According to r²SCAN, As substituting for Si at the Σ3 (112)[1-10] symmetric tilt grain boundary in diamond-cubic Si (substituting on the most open Si site, charge +1, one solute atom per 1.45 nm²) (remark: not checked against measurements; no finite-size charge correction) has a segregation energy from a substitutional site in bulk Si (negative if bound) of 0.08 eV.